Calculations on amorphous Ta2O5-Al2O3 (molar ratio 83:17) with DFT-r2SCAN (remark: a learned potential made the glass) yield a static relative permittivity ε_r of 16.2.
Calculations on amorphous S34.9As24Se19.6Ge11.5Ga10 with DFT-HSE06 (remark: a learned potential made the glass) yield a calculated band gap E_g excluding band-tail states of 2.44 eV.
With r2SCAN+rVV10, we obtain for amorphous Hf0.56Lu0.44O0.71N0.71 (remark: a learned potential made the glass) a mass density of 9.811 g/cm³, a tensile modulus of 149 GPa, an average cation coordination of 5.63, an average bond length d_avg of 2.190 Å and an energy of formation of -2.71 eV atom⁻¹.
With DFT-r2SCAN, we obtain for amorphous Si80Al20 oxynitride with 45% N (remark: a learned potential made the glass) a static relative permittivity ε_r of 6.74.
With DFT-r2SCAN, we obtain for amorphous Si0.68Y0.2Al0.12O0.57N0.85 (remark: a learned potential made the glass) a static relative permittivity ε_r of 10.2.
Calculations on amorphous Si25Ga15Ag10S50 with r2SCAN with HSE06's shift (remark: a learned potential made the glass) yield a refractive index at 1550 nm of 2.517.
With DFT-r2SCAN, we obtain for amorphous Ge27In20Se36Te17 (remark: a learned potential made the glass) a static relative permittivity ε_r of 23.9.
With r2SCAN with HSE06's shift, we obtain for amorphous Si71B13Al8Y8 oxynitride with 25% N (remark: a learned potential made the glass) a calculated Tauc gap energy E_T of 5.33 eV and a refractive index at 633 nm of 1.654.
With DFT-r2SCAN, we obtain for amorphous HfO2-Al2O3 (molar ratio 95.3:4.7) (remark: a learned potential made the glass) a static relative permittivity ε_r of 17.9.
Calculations on amorphous Te64S20Ge16 with r2SCAN with HSE06's shift (remark: a learned potential made the glass) yield a refractive index at 1550 nm of 4.181.
With r2SCAN+rVV10, we obtain for amorphous Bi2O3-PbO (molar ratio 51.5:48.5) (remark: a learned potential made the glass) a mass density of 8.053 g/cm³, a tensile modulus of 31.0 GPa, an average cation coordination of 4.47, an average bond length d_avg of 2.271 Å and an energy of formation of -1.23 eV atom⁻¹.
Calculations on amorphous B0.5Si0.5O0.7N0.7 with DFT-r2SCAN (remark: a learned potential made the glass) yield a static relative permittivity ε_r of 5.26.